monoclinic Ga1 O9 P3 (P2$_1$/c, monoclinic), T = 600 K | r²SCAN | ω at 50% κ$_{ph}$ accumulation (100 nm grains): 75 cm⁻¹ | ω at 90% κ$_{ph}$ accumulation (100 nm grains): 319 cm⁻¹
orthorhombic H2 K1 O6 P2 V1 (Cmc2$_1$, orthorhombic), T = 300 K | r2SCAN+U | ω at 50% κ$_{ph}$ accumulation (100 nm grains): 79 cm⁻¹ | ω at 90% κ$_{ph}$ accumulation (100 nm grains): 274 cm⁻¹
SrSO4 (P21/c), at 600 K | r²SCAN | ω at 90% κ$_{ph}$ accumulation (100 nm grains): 485 cm⁻¹
SrHf4(PO4)6 (R-3), at 300 K | r²SCAN | ω at 90% κ$_{ph}$ accumulation (100 nm grains): 196 cm⁻¹